First-principles data

Q: What does r2SCAN+rVV10 give for a neutral Te antisite on the In site in orthorhombic InNi₂Te [Pbcm, #57] (32-atom cell, chemical potentials of the pure elements) (remark: doubtful: it includes the strain energy of another functional's geometry)?
A: The defect formation enthalpy ΔHf is -0.25 eV.

Q: What does PBEsol give for the hexagonal Pd₅Pt(112̄0) surface [P6̄m2, #187] (5.4 Å thin film)?
A: The surface formation energy is 2.04 J/m².

Q: What does optB88-vdW give for Co substituting for Cu in Mg4La2PtCu [Amm2] (1 in 4) (remark: doubtful: it includes the strain energy of another functional's geometry)?
A: The energy of substitution is 0.26 eV.

Task: estimate the r2SCAN+rVV10 result for a Pt-on-Fe substitution (site 2 of 2) in rhombohedral Fe₄Mn₃ [R3, #146] (1 in every 20 substituted) (remark: doubtful: the run may have ended in a false, metastable or unconverged electronic or spin state).
Answer: mean density of states in a window of roughly ±0.4 eV centred on EF 0.757 states/eV per atom, spin polarization ratio near the Fermi energy -57.29 %, total spin magnetic moment of the cell 106.4 Bohr magnetons and largest single-site spin moment (m_max) 3.692 Bohr magnetons

Q: What does PBEsol+DMFT give for Sc2Fe3Si [P63/mmc]?
A: The maximum long-time d-shell magnetic moment in the paramagnetic phase is 0.934 Bohr magnetons, the largest instantaneous d-shell magnetic moment is 1.954 Bohr magnetons and the effective mass enhancement is 2.331.

Task: estimate the LDA result for a Ga-on-Si substitution in orthorhombic Ag₂SiS₃ [Cmc2₁, #36] (1 in every 6 substituted) (remark: doubtful: it includes the strain energy of another functional's geometry).
Answer: energy of substitution 0.30 eV

Q: What does r2SCAN give for a Fe-on-Ir substitution (next to 10 Ir and 2 Mn) in tetragonal Ir₈Mn [I4/mmm, #139] (1 in every 24 substituted) (remark: doubtful)?
A: The total spin magnetic moment of the cell is 7.676 Bohr magnetons.

Task: estimate the r2SCAN+SOC result for the tetragonal Zn₃Pt₂Rh(101) surface [P4/mmm, #123] (11.4 Å thin film).
Answer: mean density of states in a window of roughly ±0.2 eV centred on EF 0.349 states/eV per atom